Simulation summary

[r2SCAN ΔSCF on r2SCAN+rVV10 geometries] clean Rh(111), Hf atom (bonded to 4 N, and to 3 Rh of the surface) of intact adsorbed Hf(NMe2)4, θ = 1.01 nm⁻² (remark: its lab check passed, but had no case like this; its calibration, in a metal, may not carry over; less sure for a transition metal in a compound): core-level Hf 4f7/2 binding energy (from the Fermi level, calibrated to one measured line) = 15.17 eV
[rev-vdW-DF2] hydroxylated monoclinic HfO2(-111) with terminal and bridging OH densities of 2.3 and 2.3 nm⁻² respectively, band of the bend of OH bonded to Hf (one mode per cell) at the reacting site before the step O-H* + SiMe3(NMe2) → O-SiMe3* + HNMe2, 1.3 nm² per periodic cell (remark: such values missed their lab check in r2SCAN+rVV10): harmonic wavenumber = 679 cm-1
[DFT (PBEsol)] Er-doped tetragonal (P42/nmc) Hf0.5Zr0.5O2 with Er on 12.5% of cation sites and compensating vacancies on 3.12% of O sites, relaxed lattice parameters and positions (zero stress), one Hf14Zr14Er4O62 SQS, no configurational averaging (remark: not checked against measurements): shortest edge of the pseudocubic cell = 5.098 Å, middle edge of the pseudocubic cell = 5.114 Å, longest edge of the pseudocubic cell = 5.119 Å
[LAK on r2SCAN geometries] amorphous-phase InGaZnO4, Ga atom (bonded to 4 O and 1 H; to 4 O without the defect; 1.95 Å from the defect) at interstitial H (charge -1; as H on metal; nearest metals In at 1.9 Å, Ga at 2.0 Å, Zn at 2.6 Å, Ga at 3.1 Å and Zn at 3.4 Å) (remark: such values missed their lab check; a learned potential made the glass; usually not the lowest form at this charge): quadrupole coupling C_Q of ⁷¹Ga = 11.8 MHz
[ωB97M-V/SMD//B3LYP-D4] aqueous cleavage of the Si-O bond of Si(OH)2-O in the ring Si(OH)2O(SiH2O)4 (a cluster model of SiO2) by HF with H3O⁺, 3 additional explicit water molecules, 1 M preassociated etchant, associative pathway (remark: this method missed its lab check): Gibbs energy barrier at 25 °C (largest rise from the reactants or any minimum reached first) = 61.5 kJ/mol, log10 of the Eyring rate per bond in s⁻¹ (25 °C, 1 mol/L of preassociated etchant) = 2.0
[r2SCAN with HSE06 band edges] CuAu-ordered Ga0.5Al0.5As (No. 115), Al-site P, chemically ordered alloy: highest stable charge = 2 e
[RPBE] vanadium trialuminide (Al3V) (No. 139), O interstitial defect, D0₂₂ phase (remark: not checked against measurements): formation energy relative to that of O's most stable site (extreme Al-rich limit, where a native defect costs no energy) = 1.64 eV, formation energy relative to that of O's most stable site (extreme V-rich limit, where a native defect costs no energy) = 0.00 eV, formation energy relative to that of O's most stable site (chemical potentials midway between their two extremes) = 0.60 eV
[a collision-limit estimate on CCSD(T)//PBE0-D3(BJ)] the gas-phase reaction BiHCl2 → BiCl2 + H (remark: not checked against measurements): log10 of an upper bound on the high-pressure rate constant in s⁻¹ (200 °C) = -8.4, log10 of an upper bound on the high-pressure rate constant in s⁻¹ (300 °C) = -4.1, log10 of an upper bound on the high-pressure rate constant in s⁻¹ (400 °C) = -1.1
[r2SCAN ΔSCF on r2SCAN+rVV10 geometries] clean Si-Co-Si trilayer-terminated CoSi2(111), Al atom (in CH3Al; bonded to C, and to 3 Si and 3 Co of the surface) of reacted AlHMe2 (split into CH3Al (on Co and Si), H (on Co and Si) and CH3 (on Si)), θ = 0.91 nm⁻² (remark: its lab check passed, but had no case like this; its calibration, in a metal, may not carry over; other products may be lower): core-level Al 2p3/2 binding energy (from the Fermi level, calibrated to one measured line) = 72.64 eV
[detailed balance with unit sticking on r2SCAN+rVV10//rev-vdW-DF2] adsorbed Al(acac)(CH3)2 on ruthenium (10-11), acac: acetylacetonate (remark: the same calculation in rev-vdW-DF2 missed its lab check on binding energies): log10 of the desorption rate constant in s⁻¹ (200 °C) = -17.5, log10 of the desorption rate constant in s⁻¹ (300 °C) = -10.7, log10 of the desorption rate constant in s⁻¹ (400 °C) = -6.0
[ωB97M-V//r2SCAN+rVV10] PCl3 on an initially clean TiO2(101) surface, anatase polymorph, coverage 0.86 per nm², reacted: split into PCl2 (on O and Ti) and Cl (on Ti), 1 P-Cl bond opened (remark: not checked against measurements; other products may be lower): reactive adsorption energy from the gas (negative if exothermic) = -1.91 eV
[hybrid DFT (HSE06)] hafnium silicate (HfSiO4) (No. 141), Si-on-Hf antisite defect, charge -1, spin 1/2, about C1 symmetry, nucleus: Si with 3 O at 1.74 to 1.78 Å, part of the defect and with the most spin (remark: the isotropic part lacks core polarization): principal ²⁹Si hyperfine value (smallest in size) = -2577 MHz, principal ²⁹Si hyperfine value (middle in size) = -2580 MHz, principal ²⁹Si hyperfine value (largest in size) = -2725 MHz
[transition-state theory on ωB97M-V//r2SCAN+rVV10] a-Si3N4 slab terminated by NH2 (4.3 nm⁻²) and NH (4.3 nm⁻²), reaction C3H7Cl2Si* + H2 → C3H8Cl2Si + H* at a full inhibitor layer of trichloro(propyl)silane (bound by Si(nPr)Cl3 + H* → SiC3H7Cl2* + HCl; 2.6 per nm²), at a gas pressure of 10 Pa, in a 1.16 nm² simulation cell (remark: r2SCAN+rVV10 missed its lab check on layers' densities and losses; its edge-sharing tetrahedra may be unusually reactive; one patch of a glass that a learned potential made; the slab has a lower form): log10 of the rate constant of desorption of the gaseous product in s⁻¹ (250 °C) = 11.8
[DD-PBE0] O vacancy occupied by a single H atom in amorphous In-Ga-Zn-O (In:Ga:Zn = 3:2:1) (remark: a learned potential made the glass; not checked against measurements; in r2SCAN it would probably ionise first at some sites): standard deviation over sites of the lowest single-hop barrier (charge +1, from H on metal to a hydroxyl) = 0.49 eV, standard deviation over sites of the lowest single-hop barrier (charge +1, H moves among the metals) = 0.71 eV
[CCSD(T)//ωB97X-D3(BJ)] gas-phase dissociation BH(OiPr) → B(OiPr) + H (remark: not checked against measurements): bond dissociation energy at 0 K = 2.29 eV
[TASK] interstitial H near the interface of SiO2 on Si(001), 7.1 Å into the Si from interface 1, bonded to 2 Si at charge +1, bonded to 1 Si at charge -1 (remark: one site in one model; its depth differs with its charge; the same calculation in HSE06 missed its lab check): effective correlation energy U (charge 0) = -0.09 eV